Calculated properties

r²SCAN (VASP) predicts that Ti on Si's site at the intrinsic stacking fault on (111) in SiC (space group F-43m) (charge 0, relative to its site in the bulk) (remark: not checked against measurements) has a segregation energy in a hexagonally stacked layer 0.3 Å from the fault centre towards the cation face of -0.096 eV, a relative energy of the site in a hexagonally stacked layer 2.2 Å from the fault centre towards the anion-terminated face of -0.004 eV, a segregation energy in a cubic-stacked layer 2.8 Å from the fault centre towards the cation face of -0.100 eV, a segregation energy E_seg (negative if favorable) in locally cubic stacking, 4.7 Å from the fault center on the anion-face side of 0.002 eV and a segregation energy E_seg (negative if favorable) in locally cubic stacking, 12.3 Å from the fault center on the anion-face side of 0.000 eV.